First-principles data

Ta5N6 in P6_3/mcm, H trapped at a vacancy of N, H coordinated by 4 Ta / DFT (r2SCAN) (remark: the real crystal is probably full of vacancies, unlike this ideal one) / H vibrational energy ħω (lowest of three modes, frozen host lattice): 67 meV / H LVM energy (middle of 3 modes, fixed host): 151 meV / ħω_max of the three H modes (fixed host): 151 meV